Within DD-PBE0 on HSE06 geometries, a nearest-neighbor C_i–H_i pair in c-Si (charge 0, spin 1/2, about C1 symmetry, nucleus: Si with 4 Si at 2.33 to 2.36 Å, 3.69 Å from the atom with the most spin) is found to have a net spin on the atom (in its Voronoi cell) of 0.029 electrons.